At the DFT-r2SCAN level, RbBrF$_{6}$ in R$\bar{3}$ shows a density of 3.63 g/cm³, an energy above competing phases of -64 meV/atom and a cohesive energy of 2.50 eV/atom.
At the DFT-r2SCAN level, BaNd$_{3}$ON$_{3}$ in P4/mmm shows a density of 7.16 g/cm³ and an energy above competing phases of 84 meV/atom.
At the DFT-r2SCAN level, LiTa$_{3}$Au$_{2}$H$_{4}$ in P4/mmm shows a density of 14.35 g/cm³, an energy above competing phases of 120 meV/atom, a cohesive energy of 4.28 eV/atom and a states at Fermi level of 0.47 per eV per atom.
According to r2SCAN+rVV10, In$_{3}$Te$_{4}$I in Cm has a density of 5.49 g/cm³, an energy above competing phases of 8 meV/atom and a cohesive energy of 2.88 eV/atom.
According to DFT-r2SCAN, Mg$_{7}$Ge$_{4}$ in P$\bar{4}$3m has a density of 3.00 g/cm³, an energy above competing phases of 157 meV/atom, a cohesive energy of 2.68 eV/atom and a states at Fermi level of 0.57 per eV per atom.
At the r2SCAN+rVV10 level, Bi$_{2}$HgS$_{4}$ in C2/m shows a density of 6.20 g/cm³ and a cohesive energy of 2.94 eV/atom. In experiments on Bi2HgS4 (grumiplucite, C2/m), the density is 7 g/cm³ (calculated from X-ray cell).
According to r2SCAN+rVV10, CaHg$_{6}$Cl$_{8}$ in R$\bar{3}$ has a density of 5.18 g/cm³, an energy above competing phases of 138 meV/atom and a cohesive energy of 2.16 eV/atom.
According to r2SCAN+D4, BiCdO$_{2}$(IO$_{3}$) in Aem2 has a density of 6.25 g/cm³, an energy above competing phases of 206 meV/atom and a states at Fermi level of 0.11 per eV per atom.
At the DFT-r2SCAN level, Na$_{3}$YF$_{6}$ in P2$_{1}$ shows a density of 3.59 g/cm³, an energy above competing phases of 71 meV/atom and a cohesive energy of 4.78 eV/atom.
According to DFT-r2SCAN, τ-MnAl has a density of 4.90 g/cm³, an energy above competing phases of -66 meV/atom, a cohesive energy of 3.73 eV/atom and a states at Fermi level of 0.36 per eV per atom. As measured, MnAl (τ (L1_0), P4/mmm) has a density of 5.2 g/cm³.
According to r2SCAN+rVV10, α-RbN$_{3}$ in I4/mcm has a density of 2.94 g/cm³, an energy above competing phases of -47 meV/atom and a cohesive energy of 4.04 eV/atom. Experimentally, it has a density of 2.79 g/cm³.
At the DFT-r2SCAN level, BaPtSi in P2$_{1}$3 shows a density of 8.04 g/cm³, an energy above competing phases of -170 meV/atom, a cohesive energy of 5.21 eV/atom and a states at Fermi level of 0.21 per eV per atom.
At the r2SCAN+rVV10 level, K2AuNbO4 in Amm2 shows a density of 5.69 g/cm³, an energy above competing phases of 23 meV/atom and a cohesive energy of 5.10 eV/atom.
At the DFT-PBEsol level, Th$_{2}$AgSi$_{3}$ in P$\bar{6}$m2 shows a density of 8.76 g/cm³ and a states at Fermi level of 0.36 per eV per atom.
According to DFT-r2SCAN, LaYCF in P$\bar{3}$m1 has a density of 5.52 g/cm³, an energy above competing phases of 32 meV/atom, a cohesive energy of 5.88 eV/atom and a states at Fermi level of 0.38 per eV per atom.
At the r2SCAN+rVV10 level, CsBi(IO$_{3}$)$_{4}$ in Cc shows a density of 5.69 g/cm³ and a cohesive energy of 3.10 eV/atom.
According to r2SCAN+rVV10, K$_{4}$PtTe$_{2}$ in R$\bar{3}$m has a density of 3.77 g/cm³, an energy above competing phases of 107 meV/atom and a cohesive energy of 3.04 eV/atom.
According to r2SCAN+rVV10, CaAu4Cd2 in I4/mmm has a density of 12.53 g/cm³, an energy above competing phases of -18 meV/atom, a cohesive energy of 3.35 eV/atom and a states at Fermi level of 0.27 per eV per atom.
At the DFT-r2SCAN level, CaHgGeO4 in Cmcm shows a density of 6.42 g/cm³ and a cohesive energy of 4.46 eV/atom.
At the DFT-r2SCAN level, In$_{2}$Se$_{3}$ in P2$_{1}$/m shows a density of 5.34 g/cm³, an energy above competing phases of 14 meV/atom and a cohesive energy of 3.15 eV/atom. Experiment gives In2Se3 (P63/mmc) a density of 5.67 g/cm³. Experiment gives In2Se3 (phase not stated) a cohesive energy of 3.05 eV per atom (heats of formation).
At the DFT-r2SCAN level, LaHgBi$_{2}$ in P4/nmm shows a density of 10.52 g/cm³, an energy above competing phases of 41 meV/atom and a states at Fermi level of 0.61 per eV per atom.
At the r2SCAN+U level, Cs$_{2}$LiCoF$_{6}$ in P$\bar{3}$m1 shows a density of 4.50 g/cm³ and an energy above competing phases of -1 meV/atom.
At the DFT-r2SCAN level, CrSeCl in Pmmn shows a density of 4.08 g/cm³, an energy above competing phases of 22 meV/atom and a cohesive energy of 3.58 eV/atom.
At the DFT-r2SCAN level, CaMgIn$_{4}$ in P4/mmm shows a density of 5.85 g/cm³, an energy above competing phases of 30 meV/atom, a cohesive energy of 2.55 eV/atom and a states at Fermi level of 0.37 per eV per atom.
At the r2SCAN+rVV10 level, ZrSe2Cl2 in C2/m shows a density of 4.28 g/cm³, an energy above competing phases of -9 meV/atom and a cohesive energy of 4.39 eV/atom.
At the DFT-r2SCAN level, ThRhPd2 in P42/mmc shows a density of 12.68 g/cm³, an energy above competing phases of 21 meV/atom, a cohesive energy of 5.80 eV/atom and a states at Fermi level of 0.50 per eV per atom.
At the r2SCAN+D4 level, HfNCl in R-3m shows a density of 7.35 g/cm³ and an energy above competing phases of -158 meV/atom.
At the DFT-r2SCAN level, Heusler Cu$_{2}$HfAl shows a density of 9.45 g/cm³ and a states at Fermi level of 0.29 per eV per atom.
At the DFT-r2SCAN level, NbZnAl$_{2}$ in I4/mmm shows a density of 5.72 g/cm³, an energy above competing phases of 8 meV/atom, a cohesive energy of 4.17 eV/atom and a states at Fermi level of 0.24 per eV per atom.
According to vdW-DF-cx, NbMoTe in P4/nmm has a density of 8.66 g/cm³ and a states at Fermi level of 0.52 per eV per atom.
At the DFT-PBE level, PbBi$_{2}$O$_{5}$ in C2/c shows a density of 8.39 g/cm³, an energy above competing phases of 46 meV/atom and a cohesive energy of 3.96 eV/atom.
According to r2SCAN+rVV10, Rh$_{3}$Te$_{4}$ in C2/m has a density of 8.64 g/cm³, a cohesive energy of 4.34 eV/atom and a states at Fermi level of 0.29 per eV per atom.